Calculated properties

At the r2SCAN+U level, BiMnO4 (I4_1md) shows an avg. Bader charge (Bi) of 2.57 e, an avg. Bader charge (Mn) of 1.90 e and an avg. Bader charge (O) of -1.12 e.